Simulation summary

Compound, Symmetry, Theory, Enthalpy of formation [eV per atom]
Tb2BC, C2/m, r²SCAN, -0.53